Calculations on the reaction H(g) + H* → H2(g) (abstraction by a radical) at a surface Si atom on H-passivated 4H-SiC(0001) (0.98 nm² cell) with ωB97M-V//r2SCAN+rVV10 with a CCSD(T) cluster correction (remark: r2SCAN+rVV10 missed its lab check on barriers; no saddle was found) yield an overall kinetic barrier for reaction and desorption (largest cumulative climb between any state and a later one) of 0.05 eV.

With r2SCAN+rVV10//rev-vdW-DF2, we obtain for NHNH adsorbed on Rh(111) (remark: the same calculation in rev-vdW-DF2 missed its lab check; the slab's lower magnetic state isn't used) an adsorption energy, with more negative values meaning stronger binding of -2.26 eV and a formation energy relative to NH3(g) and H2(g) of 1.32 eV.

Calculations on AlI4(ads) → AlI3(ads) + I(ads) on Al-terminated Al3Ta(110) with optB88-vdW//rev-vdW-DF2 (remark: the same calculation in rev-vdW-DF2 missed its lab check; a bond is so stretched that an adsorbate may be little more than its pieces) yield an activation energy from the adsorbed reactant of 0.02 eV.

With PBEsol on rescaled r2SCAN geometries, we obtain for a single F atom inserted into amorphous Ta36Si14N50 (in one cell, at the highest saddle of the easiest endless path, with nearby atoms Ta 2.05, Si 2.09, Ta 2.09, N 2.27, N 2.31, Ta 2.55 Å away, without zero-point energy) (remark: not checked against measurements; for H in metallic glasses such barriers are mostly above the measured ones; a learned potential made the glass) an activation energy for permeation per atom relative to F2 gas of -1.12 eV and a diffusion activation energy E_D of 2.68 eV.

With HSE06 on r2SCAN geometries, we obtain for an O atom (bonded to 2 In and 1 Ga; 2.84 Å from the defect) at interstitial H (charge -1; as H on metal; nearest metals In at 1.8 Å, In at 2.1 Å, Ga at 2.9 Å, In at 3.6 Å and In at 3.7 Å) in a-InGaZnO (In:Ga:Zn = 10:1:1) (remark: such values missed their lab check; a learned potential made the glass; usually not the lowest form at this charge) a ¹⁷O quadrupolar coupling constant C_Q of 5.45 MHz.

Calculations on OH-terminated a-InGaZnO4 (rearranged) after substitution of Cl for 6.9 OH per nm² (1.16 nm² cell) with r2SCAN+rVV10 (remark: a rebuilt layer, which a real surface needn't reach; one patch of a glass that a learned potential made) yield a change in vacuum level on surface modification, aligned to the potential in the slab interior of 1.61 eV.

With ωB97M-V/SMD//B3LYP-D4, we obtain for Si–O bond cleavage in SiH2(OH)–OSiH3 (hydrogen silsesquioxane cluster model) by F⁻ in aqueous solution (3 further explicit waters, etchant at 1 mol/L, associative path) (remark: this method missed its lab check; no saddle was found, so a constrained structure stands in for it) a G_rel(TS2) at 25 °C (Si–O bond rupture, isolated reactants = 0) of 63.0 kJ mol⁻¹.

With transition-state theory on rev-vdW-DF2//r2SCAN+rVV10, we obtain for the reaction [C5H7O2]* + MoCp2H2 → H* + [C5H7O2]MoH(C5H5)2* (MoCp2H2 = bis(cyclopentadienyl)dihydridomolybdenum) at a full inhibitor layer of acetylacetone (enol) (bound by Hacac → C5H7O2* + ½ H2; 3.3 per nm²), less one molecule per cell, on bare Mo(110) slab (1.54 nm² cell, gas at 10 Pa) (remark: not checked against measurements; from a constrained structure, not a true saddle; with estimated vibrations) a log10 k_fwd (k_fwd in s⁻¹, adsorbed reactant) at 250 °C of -35.2.

With r2SCAN meta-GGA, we obtain for a Ti-on-Hf substitution (TiHf) in ferroelectric orthorhombic hafnia a Bader charge of the Ti atom in charge state +2 of 2.33 e, a Bader charge of the Ti atom in charge state 0 of 2.36 e, a Bader charge of the Ti atom in charge state -1 of 2.05 e and a Bader charge of the Ti atom in charge state -2 of 1.67 e.

With rev-vdW-DF2, we obtain for the WSe2 (bottom)/WSSe (top) bilayer with stacking sequence AbA BcB and Se-W-S planes in ascending order (sites lettered from the bottom, anions in capitals, strained to a common lattice) (remark: not checked against measurements; sensitive to the choice of valence shells) a distance from the top atomic plane of the lower layer to the bottom atomic plane of the upper layer of 3.211 Å.

With HSE06 hybrid DFT, we obtain for a Hf atom (bonded to 7 O at 2.04 to 2.23 Å; 6.3 Å into the orthorhombic HfO2 from the interface) in a stack of orthorhombic HfO2(100) film on an amorphous SiO2 substrate (remark: one small model of the interface) a q_Hf (IAO, ground state) of 1.55 e.

With r2SCAN + T-matrix and Boltzmann transport, we obtain for a Hf-on-Sn substitution (HfSn) in cassiterite (stannic oxide) (neutral, 1e20 defects/cm³, averaged over directions) (remark: this method missed its lab check) a κ_L reduction at 300 K of 18 % and an increase in thermal resistivity at 300 K of 4.8 m K/kW.

With rev-vdW-DF2, we obtain for Pt lattice-matched in-plane to an Rh(100) substrate (remark: the same calculation in r2SCAN+rVV10 missed its lab check on wetting; the program warned about an electronic state) a monolayer binding energy per adatom, relative to atoms in vacuum, for the first ML (> 0 if bound) of 6.27 eV.

With ωB97X-D3(BJ), we obtain for gaseous SrF (name: strontium monofluoride) a zero-point energy of 0.030 eV and a harmonic wavenumber (ω_e) of 491 cm^-1.

With HSE06 on r2SCAN geometries, we obtain for a Zn atom (bonded to 4 O; 3.56 Å from the defect) at an O vacancy holding two H (charge +2; as one H on metal and a hydroxyl; the missing O was bonded to 4 In and 1 Zn; nearest metals Zn at 2.0 Å, In at 2.3 Å, In at 2.6 Å, In at 2.7 Å and In at 2.8 Å) in amorphous In-Zn oxide (In:Zn = 5:1) (remark: such values missed their lab check; a learned potential made the glass) a QCC C_Q for Zn-67 of 19.0 MHz.

With r2SCAN meta-GGA, we obtain for an O atom (bonded to 2 In and 1 Zn; to 2 In and 2 Zn without the defect; 3.86 Å from the defect) at interstitial H (charge -1; as a hydroxyl; nearest metals Zn at 2.5 Å, Zn at 2.6 Å, Zn at 2.7 Å, In at 2.8 Å and Zn at 3.0 Å) in a-InZnO (In:Zn = 1:1) (remark: such values missed their lab check; a learned potential made the glass; it may ionize in a larger cell; metals trap two of the electrons, and in HSE06 such forms are almost never as stable as charge +1; includes a lasting rearrangement of the glass) a ¹⁷O quadrupolar coupling constant C_Q of 3.85 MHz and an EFG tensor asymmetry of 0.81.

With r2SCAN meta-GGA, we obtain for an interstitial Ag solute atom in amorphous Si:H with c_H = 10 at.% (charge 0, mean over cells) (remark: a learned potential made the glass; charge or spin leaves the guest in some cells) a total magnetization at the starting point of the migration path of 1 μB, a NN distance of Ag (initial state, IS, of the migration path) of 2.32 Å and a strain energy of the glass in the initial state of migration of 0.47 eV.

Calculations on Ru on Ge's site in diamond-cubic Ge (Fd-3m) (neutral, 1e20 defects/cm³) with r2SCAN + T-matrix and Boltzmann transport (remark: this method missed its lab check) yield a ⟨τ_ph-def⁻¹⟩ at 0.5 THz (mass difference only) of 0.0017 ns⁻¹, a ⟨τ_ph-def⁻¹⟩ at 1 THz (mass difference only) of 0.033 ns⁻¹, a ⟨τ_ph-def⁻¹⟩ at 1.5 THz (mass difference only) of 0.26 ns⁻¹, a ⟨τ_ph-def⁻¹⟩ at 2 THz (mass difference only) of 2.6 ns⁻¹, a ⟨τ_ph-def⁻¹⟩ at 3 THz (mass difference only) of 3.8 ns⁻¹ and a ⟨τ_ph-def⁻¹⟩ at 4 THz (mass difference only) of 1.4 ns⁻¹.

Calculations on the gas-phase dissociative ionization e⁻ + GaMe2(AsH3) → GaMe(AsH3)⁺ + CH3 + 2 e⁻ with PBE0-D3(BJ)//ωB97X-D3(BJ) (remark: not checked against measurements) yield a thermochemical reaction threshold ΔE(0 K) of 8.49 eV.

With HSE06 ΔSCF on r2SCAN+rVV10 geometries, we obtain for a C atom (in CH3AlCl; bonded to 3 H and Al) of reacted AlMe2Cl (split into CH3AlCl2 (with Cl from the slab, with no bond to the surface) and CH3 (on Si)) on silicon (100) surface in the 2×1 reconstruction with one chlorine atom bonded to each dimer atom (coverage 0.85 per nm²) (remark: its lab check passed, but had no case like this; other products may be lower) a binding energy E_b of the carbon 1s level with respect to the vacuum level of the surface without adsorbates (calibrated to one measured line) of 289.11 eV.

With r2SCAN meta-GGA, we obtain for a-Ti47N33O20 (without spin, neighbours within 0.45 Å of the summed covalent radii) (remark: a learned potential made the glass) a mean number of Ti neighbors around N of 5.10, a mean number of Ti neighbors around O of 4.06, a mean number of N neighbors around Ti of 3.64, a mean number of O neighbors around Ti of 1.74 and a partial coordination number of Ti around Ti of 9.40.

With r2SCAN+rVV10, we obtain for a loss peak (mostly the N-H stretch of NH bonded to two Si) in the infrared difference spectrum (after less before, reacting groups only, field normal to the surface, 20 cm-1 line width) of the step N-HfCl3* + NH3 → N-HfCl2(NH2)* + HCl (earlier: HfCl4 binds at N-H and loses Cl as HCl) on (0001)-oriented β-Si3N4 with 6.0 NH2 and 6.0 NH surface species per nm² (1.5 nm² cell) (remark: not checked against measurements; the product may have lower forms) an IR intensity loss per cell (equivalent single line of the same peak height) of 13 km/mol.

With transition-state theory on r2SCAN+rVV10, we obtain for one triplet O2 molecule in SiO2 (amorphous) (at one cell's bottleneck, in a ring of 8 Si and 8 O atoms, centred 2.06 Å from the nearest atom of the undisturbed glass, closest contact O to O 2.56 Å) (remark: not checked against measurements; a learned potential made the glass; the search can miss sites where the gas takes an electron or reacts; uncertain by an order of magnitude or more) a decimal logarithm of the permeability P (mol m⁻¹ s⁻¹ Pa⁻¹) of that simulation cell in the dilute-gas limit at 25 °C of -26.5, a decimal logarithm of the permeability P (mol m⁻¹ s⁻¹ Pa⁻¹) of that simulation cell in the dilute-gas limit at 200 °C of -22.4, a decimal logarithm of the permeability P (mol m⁻¹ s⁻¹ Pa⁻¹) of that simulation cell in the dilute-gas limit at 400 °C of -20.2 and a decimal logarithm of the permeability P (mol m⁻¹ s⁻¹ Pa⁻¹) of that simulation cell in the dilute-gas limit at 900 °C of -17.9.

Calculations on Cl at an interstitial site (Cl_i) in Al3Ti (titanium trialuminide) (I4/mmm, tetragonal) (D022 structure) with RPBE + defect scattering theory (remark: not checked against measurements; a host atom left its site as it relaxed) yield a Δρ_0,avg/c in the dilute limit of 17.4 μΩ cm per at.%.